First-principles data

According to HSE06 ΔSCF on r2SCAN+rVV10 geometries, a surface Ge atom (bonded to H and 2 Ge, and to Cl of the adsorbate; level with the adsorbate-free surface's top heavy atom) beside reacted SOCl2 (split into ClOS (on Si) and Cl (on Ge)) on H/Si0.5Ge0.5(100)-(2×1) with two H per dimer, one on each atom (surface concentration Γ = 0.82 nm⁻²) (remark: its lab check passed, but had no case like this; one random arrangement of the alloy; a 3p hole stands in for the 3d one; other products may be lower) has a Ge 3d5/2 core-level binding energy (CLBE, from the surface's pre-adsorption vacuum level, aligned to one measured peak) of 34.58 eV and a germanium 3d5/2 core-electron binding energy shift (ΔCEBE) from the same level in the substrate of 0.90 eV.

At the PBEsol ΔSCF on r2SCAN+rVV10 geometries level, a surface Ge atom (bonded to 3 Ge, and to O of the adsorbate; 3.3 Å below the adsorbate-free surface's top heavy atom) beside reacted O2 (split into 2 × O (on Ge)) on unpassivated germanium (100) in the p(2×2) tilted-dimer structure (surface concentration Γ = 0.78 nm⁻²) (remark: a 3p hole stands in for the 3d one; other products may be lower) shows a Ge 3d5/2 core-level binding energy (CLBE, from the surface's pre-adsorption vacuum level, aligned to one measured peak) of 34.27 eV and a germanium 3d5/2 core-electron binding energy shift (ΔCEBE) from the same level in the substrate of 0.44 eV.